Simulation summary

When IrPd3Ni (Cm) is calculated with MACE-MPA-0 (machine-learned potential), the V/N is 14.3 A^3/atom. When tetragonal Ta$_8$Co (I4/mmm, No. 139) (biaxially strained by -2% in the (001) plane) is calculated with EAM (force field), the V/N is 17.0 A^3/atom. We ran vdW-DF2 on hexagonal Cr$_2$MoVN$_4$ (P-6m2, No. 187) and found that its V/N is 9.4 A^3/atom. We ran OFR2 on tetragonal YSn$_2$N$_3$ (I4/mmm, No. 139) and found that its V/N is 14.3 A^3/atom. When cubic double perovskite WCoPb2O6 is calculated with PET-OMat-S (machine-learned potential), the V/N is 13.2 A^3/atom. When tetragonal NbNi (P4/mmm, No. 123) is calculated with r2SCAN-L, the V/N is 14.2 A^3/atom. We ran HSE06+D3 on CH4N2Se (P21212) (at 2 GPa) and found that its V/N is 10.4 A^3/atom. We ran PBEsol on monoclinic ordered BeSiP$_{1.5}$As$_{0.5}$ (C2, No. 5) and found that its V/N is 17.1 A^3/atom.